First-principles data

[r2SCAN+rVV10] Ga-substituted wurtzite Al0.75Sc0.25N (50% cation-site substitution), stress-free, one quasi-random Ga24Sc12Al12N48 cell, uniform polarization reversal through the layered hexagonal structure (remark: this method missed its lab check; real films switch at far lower fields): forward intrinsic coercive field (maximum-slope estimate from the switching path) = 24.9 MV/cm, ideal coercive field from the steepest point of the switching energy profile, backward = 24.5 MV/cm
[DFT-LDA] Pca2₁ ZrO2 with 6.25% Ge on the cation sites, (001) film at -2% biaxial strain, one quasi-random Zr30Ge2O64 cell, uniform polarization reversal with oxygen crossing the cation planes, through Pbcm (remark: the same calculation in r2SCAN+rVV10 missed its lab check; real films switch at far lower fields): forward intrinsic coercive field (maximum-slope estimate from the switching path) = 13.0 MV/cm, ideal coercive field from the steepest point of the switching energy profile, backward = 13.1 MV/cm
[DFT (PBEsol)] Sc-substituted wurtzite GaN (45.8% cation-site substitution), stress-free, one quasi-random Ga26Sc22N48 cell, uniform polarization reversal through the layered hexagonal structure (remark: the same calculation in r2SCAN+rVV10 missed its lab check; real films switch at far lower fields): forward intrinsic coercive field (maximum-slope estimate from the switching path) = 9.5 MV/cm, ideal coercive field from the steepest point of the switching energy profile, backward = 9.6 MV/cm
[DFT-LDA] Pca2₁ ZrO2 with 6.25% Gd on cation sites, compensated by vacancies on 1.56% of O sites, (001) film at +3% biaxial strain, one quasi-random Zr30Gd2O63 cell, uniform polarization reversal with oxygen crossing the cation planes, through Pbcm (remark: the same calculation in r2SCAN+rVV10 missed its lab check; real films switch at far lower fields): forward intrinsic coercive field (maximum-slope estimate from the switching path) = 14.4 MV/cm, ideal coercive field from the steepest point of the switching energy profile, backward = 13.1 MV/cm
[r2SCAN+rVV10] Pca2₁ Hf0.5Zr0.5O2 with 6.25% Dy on cation sites, compensated by vacancies on 1.56% of O sites, stress-free, one quasi-random Hf15Zr15Dy2O63 cell, uniform polarization reversal through the tetragonal structure (remark: this method missed its lab check; real films switch at far lower fields): forward intrinsic coercive field (maximum-slope estimate from the switching path) = 10.7 MV/cm, ideal coercive field from the steepest point of the switching energy profile, backward = 8.3 MV/cm
[r2SCAN meta-GGA] polar orthorhombic (Pca21) Hf0.5Zr0.5O2 with Ca on 6.25% of the cation sites and Nb on 12.5% of the cation sites, stress-free, one quasi-random Hf13Zr13Nb4Ca2O64 cell, uniform polarization reversal with the polar and spacer layers swapping roles (remark: the same calculation in r2SCAN+rVV10 missed its lab check; real films switch at far lower fields): forward intrinsic coercive field (maximum-slope estimate from the switching path) = 9.5 MV/cm, ideal coercive field from the steepest point of the switching energy profile, backward = 9.1 MV/cm
[r2SCAN meta-GGA] orthorhombic Pca2₁ Hf0.5Zr0.5O2, (111) film at +3% biaxial strain, one quasi-random Hf16Zr16O64 cell, uniform polarization reversal through the tetragonal structure (remark: the same calculation in r2SCAN+rVV10 missed its lab check; the tetragonal structure is no minimum here, so the path may pass by others; real films switch at far lower fields): forward intrinsic coercive field (maximum-slope estimate from the switching path) = 15.7 MV/cm, ideal coercive field from the steepest point of the switching energy profile, backward = 5.2 MV/cm
[r2SCAN meta-GGA] wurtzite AlN with Zn on 8.33% of the cation sites and V on 4.17% of the cation sites, stress-free, one quasi-random Al42Zn4V2N48 cell, uniform polarization reversal through the layered hexagonal structure (remark: the same calculation in r2SCAN+rVV10 missed its lab check; real films switch at far lower fields): forward intrinsic coercive field (maximum-slope estimate from the switching path) = 29.8 MV/cm, ideal coercive field from the steepest point of the switching energy profile, backward = 29.9 MV/cm
[DFT (PBEsol)] Gd-substituted wurtzite Ga0.75Sc0.25N (8.33% cation-site substitution), stress-free, one quasi-random Ga32Sc12Gd4N48 cell, uniform polarization reversal through the layered hexagonal structure (remark: the same calculation in r2SCAN+rVV10 missed its lab check; real films switch at far lower fields): forward intrinsic coercive field (maximum-slope estimate from the switching path) = 20.1 MV/cm, ideal coercive field from the steepest point of the switching energy profile, backward = 19.7 MV/cm
[DFT-LDA] (Ca, Si)-codoped w-AlN with Ca on 8.33% and Si on 8.33% of cation sites, (0001) film at -2% biaxial strain, one quasi-random Al40Ca4Si4N48 cell, uniform polarization reversal through the layered hexagonal structure (remark: the same calculation in r2SCAN+rVV10 missed its lab check; real films switch at far lower fields): forward intrinsic coercive field (maximum-slope estimate from the switching path) = 47.7 MV/cm, ideal coercive field from the steepest point of the switching energy profile, backward = 49.2 MV/cm
[DFT-LDA] polar orthorhombic (Pca21) Hf0.5Zr0.5O2 with La on 12.5% of the cation sites and F on 6.25% of the anion sites, stress-free, one quasi-random Hf14Zr14La4O60F4 cell, uniform polarization reversal through the tetragonal structure (remark: the same calculation in r2SCAN+rVV10 missed its lab check; the tetragonal structure is distorted; real films switch at far lower fields): forward intrinsic coercive field (maximum-slope estimate from the switching path) = 9.3 MV/cm, ideal coercive field from the steepest point of the switching energy profile, backward = 7.4 MV/cm
[r2SCAN meta-GGA] Pca2₁ Hf0.5Zr0.5O2 with 6.25% Al on cation sites, compensated by vacancies on 1.56% of O sites, stress-free, one quasi-random Hf15Zr15Al2O63 cell, uniform polarization reversal with oxygen crossing the cation planes, through Pbcm (remark: the same calculation in r2SCAN+rVV10 missed its lab check; real films switch at far lower fields): forward intrinsic coercive field (maximum-slope estimate from the switching path) = 18.4 MV/cm, ideal coercive field from the steepest point of the switching energy profile, backward = 15.4 MV/cm
[r2SCAN meta-GGA] (Mg, Ti)-codoped w-GaN with Mg on 12.5% and Ti on 12.5% of cation sites, stress-free, one quasi-random Ga36Mg6Ti6N48 cell, uniform polarization reversal through the layered hexagonal structure (remark: the same calculation in r2SCAN+rVV10 missed its lab check; real films switch at far lower fields): forward intrinsic coercive field (maximum-slope estimate from the switching path) = 28.3 MV/cm, ideal coercive field from the steepest point of the switching energy profile, backward = 29.0 MV/cm
[DFT (PBEsol)] Sc-substituted wurtzite AlN (25% cation-site substitution), stress-free, one quasi-random Al36Sc12N48 cell, uniform polarization reversal through the layered hexagonal structure (remark: the same calculation in r2SCAN+rVV10 missed its lab check; real films switch at far lower fields): forward intrinsic coercive field (maximum-slope estimate from the switching path) = 13.5 MV/cm, ideal coercive field from the steepest point of the switching energy profile, backward = 13.0 MV/cm
[DFT-LDA] Lu- and Ta-codoped o-Hf0.5Zr0.5O2 (Pca2₁), Lu at 6.25% and Ta at 6.25% of the cation sublattice, stress-free, one quasi-random Hf14Zr14Lu2Ta2O64 cell, uniform polarization reversal with oxygen crossing the cation planes, through Pbcm (remark: the same calculation in r2SCAN+rVV10 missed its lab check; real films switch at far lower fields): forward intrinsic coercive field (maximum-slope estimate from the switching path) = 16.9 MV/cm, ideal coercive field from the steepest point of the switching energy profile, backward = 17.0 MV/cm
[r2SCAN meta-GGA] Pca2₁ ZrO2 with 6.25% Y on cation sites, compensated by vacancies on 1.56% of O sites, (001) film at -2% biaxial strain, one quasi-random Zr30Y2O63 cell, uniform polarization reversal with oxygen crossing the cation planes, through Pbcm (remark: the same calculation in r2SCAN+rVV10 missed its lab check; real films switch at far lower fields): forward intrinsic coercive field (maximum-slope estimate from the switching path) = 16.4 MV/cm, ideal coercive field from the steepest point of the switching energy profile, backward = 17.3 MV/cm
[r2SCAN+rVV10] Pca2₁ ZrO2 with 3.12% Ba on cation sites, compensated by vacancies on 1.56% of O sites, (001) film at +1% biaxial strain, one quasi-random Zr31BaO63 cell, uniform polarization reversal with the polar and spacer layers swapping roles (remark: this method missed its lab check; real films switch at far lower fields): forward intrinsic coercive field (maximum-slope estimate from the switching path) = 12.3 MV/cm, ideal coercive field from the steepest point of the switching energy profile, backward = 8.5 MV/cm
[DFT (PBEsol)] polar orthorhombic (Pca21) HfO2 with Y on 6.25% of the cation sites, Ti on 3.12% of the cation sites and compensating vacancies on 1.56% of the O sites, stress-free, one quasi-random Hf29Y2TiO63 cell, uniform polarization reversal through the tetragonal structure (remark: the same calculation in r2SCAN+rVV10 missed its lab check; the tetragonal structure is distorted; real films switch at far lower fields): forward intrinsic coercive field (maximum-slope estimate from the switching path) = 13.3 MV/cm, ideal coercive field from the steepest point of the switching energy profile, backward = 17.0 MV/cm
[DFT (PBEsol)] polar orthorhombic (Pca21) Hf0.5Zr0.5O2 with La on 6.25% of the cation sites and F on 3.12% of the anion sites, stress-free, one quasi-random Hf15Zr15La2O62F2 cell, uniform polarization reversal with oxygen crossing the cation planes, through Pbcm (remark: the same calculation in r2SCAN+rVV10 missed its lab check; real films switch at far lower fields): forward intrinsic coercive field (maximum-slope estimate from the switching path) = 16.3 MV/cm, ideal coercive field from the steepest point of the switching energy profile, backward = 15.7 MV/cm
[r2SCAN+rVV10] (Ca, Si)-codoped w-AlN with Ca on 4.17% and Si on 4.17% of cation sites, stress-free, one quasi-random Al44Ca2Si2N48 cell, uniform polarization reversal through the layered hexagonal structure (remark: this method missed its lab check; real films switch at far lower fields): forward intrinsic coercive field (maximum-slope estimate from the switching path) = 33.3 MV/cm, ideal coercive field from the steepest point of the switching energy profile, backward = 33.5 MV/cm
[r2SCAN meta-GGA] wurtzite ZnO with 50% Mg on the cation sublattice, the Mg atoms occupying only every other basal plane, stress-free, Zn24Mg24O48 cell, uniform polarization reversal through the layered hexagonal structure (remark: the same calculation in r2SCAN+rVV10 missed its lab check; real films switch at far lower fields): forward intrinsic coercive field (maximum-slope estimate from the switching path) = 11.2 MV/cm, ideal coercive field from the steepest point of the switching energy profile, backward = 11.2 MV/cm
[r2SCAN meta-GGA] Gd- and Ta-codoped o-HfO2 (Pca2₁), Gd at 3.12% and Ta at 3.12% of the cation sublattice, stress-free, one quasi-random Hf30GdTaO64 cell, uniform polarization reversal with the polar and spacer layers swapping roles (remark: the same calculation in r2SCAN+rVV10 missed its lab check; another path to the same state is lower; real films switch at far lower fields): forward intrinsic coercive field (maximum-slope estimate from the switching path) = 17.4 MV/cm, ideal coercive field from the steepest point of the switching energy profile, backward = 15.2 MV/cm
[r2SCAN+rVV10] polar orthorhombic (Pca21) ZrO2 with N on 3.12% of the anion sites and compensating vacancies on 1.56% of the O sites, stress-free, Zr32O61N2 cell, uniform polarization reversal through the tetragonal structure (remark: this method missed its lab check; real films switch at far lower fields): forward intrinsic coercive field (maximum-slope estimate from the switching path) = 9.1 MV/cm, ideal coercive field from the steepest point of the switching energy profile, backward = 6.4 MV/cm
[r2SCAN meta-GGA] charge-compensated Gd/Ce co-doped polar orthorhombic Hf0.5Zr0.5O2 (Pca2_1) with Gd on 6.25% and Ce on 3.12% of cation sites and vacancies on 1.56% of O sites, stress-free, one quasi-random Zr15Hf14Gd2CeO63 cell, uniform polarization reversal through the tetragonal structure (remark: the same calculation in r2SCAN+rVV10 missed its lab check; real films switch at far lower fields): forward intrinsic coercive field (maximum-slope estimate from the switching path) = 9.9 MV/cm, ideal coercive field from the steepest point of the switching energy profile, backward = 6.0 MV/cm